| Crystal | Symmetry | System | Functional | Result |
|---|---|---|---|---|
| Ge2Ga2S5 | P-3m1 | - | rev-vdW-DF2 | calculated bandgap 0.00 eV |
| Au$_{3}$NbS$_{2}$Se$_{2}$ | Cmm2, #35 | - | PET-OMat-S (machine-learned potential) | V/N 28.0 A^3/atom |
| Y$_{2}$PdSi | P2$_{1}$/m, #11 | - | r2SCAN meta-GGA | formation enthalpy -0.93 eV per atom |
| HfSn2 | Cmcm | +3% shear strain between [001] and [010] | r2SCAN meta-GGA | nearest-neighbor distance averaged over all atoms 2.947 Å; shortest center-to-vertex distance in the Hf coordination polyhedron 2.981 Å; longest Hf–X distance (X = first-shell neighbor) 3.368 Å |